Computed values

* fluorinated w-ZnO(10-10) (11.9 F/nm²), ligand transfer F* + Si(CH3)3(OCH3) → OCH3* + SiF(CH3)3, which hands OCH3 to a top Zn atom (originally bonded to 4 F and 1 O), 1.34 nm² cell: r2SCAN+rVV10 (remark: this method missed its lab check on barriers; a higher saddle may lie on the way; the surface is metastable, as it has a lower form) activation barrier (from the adsorbed state) 0.76 eV, transition-state energy (relative to the separated reactants) -0.29 eV, reverse barrier (from the adsorbed products) 0.86 eV, overall barrier (largest rise from any state to a later one, desorption included) 0.76 eV
* otherwise clean InSb(110) surface, reaction C2H5* → H* + C2H4(g) (β-hydride elimination; the group's β H atom goes to a surface Sb atom that is three or more bonds from its site) at two bonded surface atoms (In-C2H5 and bare Sb), 1.80 nm² cell: HSE06-D3(BJ)//r2SCAN+rVV10 (remark: not checked against measurements) activation barrier (from the start of the path) 1.66 eV, reverse barrier (from the adsorbed products) 0.09 eV, overall barrier (largest rise from any state to a later one, desorption included) 1.81 eV
* hydroxylated monoclinic HfO2(-111), with 2.3 terminal OH and 2.3 bridging OH per nm², reaction O-H* + NbCl5 → O-NbCl4* + HCl (first ligand exchange), 1.31 nm² cell: HSE06-D3(BJ)//r2SCAN+rVV10 (remark: r2SCAN+rVV10 missed its lab check on barriers; other bonds change too; the saddle covers only part of the step) activation barrier (from the adsorbed state) 0.87 eV, transition-state energy (relative to the separated reactants) -2.46 eV, reverse barrier (from an intermediate) 0.32 eV
* Al(111) clean surface, reaction CoCp2 → Co(C5H5)* + C5H5* (dissociative adsorption), 1.10 nm² cell: r2SCAN+rVV10 (remark: this method missed its lab check on barriers; a higher saddle may lie on the way; the saddle covers only a later part of the step) activation barrier (from the adsorbed state) 0.98 eV, transition-state energy (relative to the separated reactants) 0.24 eV